Computed values

Within HSE06+D3, SbO2(CH4N2)(CH5PO3N2)3(OH) in No. 1 is found to have a ΔEf of -0.84 eV/atom. Within r2SCAN+rVV10, Y3HgSe2 in No. 71 is found to have a ΔEf of -1.58 eV/atom. Within r2SCAN+rVV10, Mn2B3 in No. 63 is found to have a ΔEf of -0.38 eV/atom. BiGeTe3 in No. 162 was studied in r2SCAN+rVV10, where its ΔEf equals -0.19 eV/atom. Within r2SCAN, Ag16Hg8Ge7IrS32 in No. 1 is found to have a ΔEf of -0.27 eV/atom. Within r2SCAN+rVV10, Ca4YTe5 in No. 139 is found to have a ΔEf of -1.84 eV/atom. Fe (iron) in No. 229 (treated as non-magnetic) was studied in r2SCAN, where its ΔEf equals 1.06 eV/atom. Within r2SCAN, NaInGe2O6 in C2/c is found to have a ΔEf of -1.91 eV/atom. Within r2SCAN, Cr4Ni15Ga in No. 87 is found to have a ΔEf of -0.03 eV/atom. CrNi6Cu in No. 123 was studied in r2SCAN, where its ΔEf equals 0.03 eV/atom. ScTi15S32 in No. 166 was studied in r2SCANh, where its ΔEf equals -1.52 eV/atom. TiIrZn2 in No. 59 was studied in r2SCAN, where its ΔEf equals -0.53 eV/atom. Within r2SCAN+rVV10, GaAlSe3 in No. 9 is found to have a ΔEf of -0.84 eV/atom. Mn4Fe3Al in P4mm was studied in r2SCAN, where its ΔEf equals -0.04 eV/atom. SrGa2Te2Se2 in No. 66 was studied in r2SCAN+rVV10, where its ΔEf equals -1.03 eV/atom. Within r2SCAN+rVV10, HgGeSe in No. 44 is found to have a ΔEf of -0.12 eV/atom.